DFT results

Calculations on GeSi5C6 in P3m1 (at 6 GPa) with PET-MAD-S 1.6 (machine-learned potential) yield a volume of 10.3 Å^3/atom.
Calculations on Ta3VS10 in Pm with optB88-vdW+U yield a calculated energy band gap of 0.83 eV.